Calculated properties

Formula	Theory	E_seg per defect [eV]	GB energy [J/m2]	Excess volume [Å]
Σ17(530) boundary in molybdenum missing its tightly packed atom	PET-MAD (a learned potential)	-2.31	1.97	0.196
a (10-11) grain boundary in Ru with O in hole 2 and O in hole 3	r2SCAN (relaxing)	-1.87	-3.94	1.41